Simulation summary

ordered In0.75Ga0.25Te0.25Se0.75 (P3m1, #156) (ε_[11-20] = +1%, uniaxial) was studied in MACE-MPA-0+D3(BJ) (machine-learned potential), where its volume per atom equals 30.1 Å³/atom.
BaCd3S4 (Pm-3m) was studied in r2SCAN meta-GGA (remark: doubtful: the gap is so narrow that the bands may be crossed or inverted), where its calculated lowest direct band-gap energy E_dir equals 0.134 eV.
N2NbRu (P4/mmm, #123) (at 9 gigapascals) was studied in DFT (PBE), where its lowest Γ-point phonon frequency excluding acoustic modes (imaginary reported as negative) equals -253.4 1/cm.
Within PBEsol0, B2NP (Cmm2, #35) is found to have a calculated lowest direct band-gap energy E_dir of 2.614 eV.
TiWSi4 (Amm2) was studied in DFT (PBEsol), where its unit cell dimension a equals 3.873 Å, its unit-cell parameter b equals 3.348 Å, its c equals 12.76 Å, its calculated density equals 6.908 g/cm^3, its average distance from each atom to its closest neighbor equals 2.554 Å and its shortest Ti–neighbor distance in the first coordination shell equals 2.610 Å.
4H-silver (+1.5% strain along [1-100], no Poisson relaxation) was studied in DFT (PBEsol), where its average distance from each atom to its closest neighbor equals 2.867 Å, its shortest Ag–neighbor distance in the first coordination shell equals 2.867 Å and its maximum first-shell bond length around silver equals 2.904 Å.
RhSc2Si3V (Pnma, #62) was studied in DFT (PBE), where its unit cell dimension a equals 11.51 Å, its unit-cell parameter b equals 3.863 Å and its c equals 10.05 Å.
Within PBE0@PBE, BC2P (P222_1, #17) (ε_[100] = -3.6%, uniaxial) is found to have a calculated bandgap energy of 2.19 eV.